Calculated properties

[HSE06] Al2Sr3Sb4 (C2/m): theoretical direct gap Eg^dir = 0.18 eV, theoretical E_gap with SO coupling = 0.06 eV, theoretical lowest direct energy gap with spin–orbit effects = 0.16 eV